When Cd2HgF6 [C2/c, no. 15] is calculated with SevenNet-0+D3(BJ) (machine-learned potential), the bulk modulus is 85 GPa.

We ran PBEsol on In2AlN2As [Imm2, no. 44] and found that its bulk modulus is 109 GPa.

When Pt3Li [Pm-3m, no. 221] is calculated with PBEsol, the bulk modulus is 213 GPa.

When HfTe2 [P-3m1, no. 164] is calculated with PBE+D3(BJ), the bulk modulus is 33 GPa.

When ordered Mn2Ga0.5Al0.5B2 [C2/m, no. 12] is calculated with SevenNet-0 (machine-learned potential), the bulk modulus is 209 GPa.

We ran PET-MAD-S 1.6 (machine-learned potential) on Sr2BiH [P4/mmm, no. 123] and found that its bulk modulus is 31 GPa.

We ran PBE on rock-salt GeS [Fm-3m, no. 225] and found that its bulk modulus is 65 GPa. As measured, GeS (alpha-SnS type, Pnma) has a bulk modulus of 40.7 GPa.

When InSbSeTe2 [R3m] is calculated with PBE+D3(BJ), the bulk modulus is 40 GPa.

We ran r²SCAN on L21 NbRu2Al and found that its bulk modulus is 249 GPa.

When LaAl2GaO6 [R3] is calculated with MACE-MPA-0 (machine-learned potential), the bulk modulus is 181 GPa.

We ran SevenNet-0 (machine-learned potential) on ZrNbMn [Imma, no. 74] (remark: doubtful: it relaxed to a cell whose proportions differ from the given one's by over 8%) and found that its bulk modulus is 164 GPa.

We ran PET-MAD-S 1.6 (machine-learned potential) on ordered Ta0.5Nb0.5N [Imm2, no. 44] and found that its bulk modulus is 292 GPa.